First-principles data

Task: estimate the PBEsol result for F₄MnZn in P1̄ (remark: not the ground state).
Answer: bulk modulus K 91 GPa

Task: estimate the EAM (force field) result for AlCoAg14 in Cmmm.
Answer: bulk modulus K 107 GPa

Task: estimate the Stillinger-Weber (force field) result for HgTe₇Zn₆ in I4̄m2.
Answer: bulk modulus K 50 GPa

Task: estimate the PBEsol result for AgPt₂Sc in P4/mmm.
Answer: bulk modulus K 185 GPa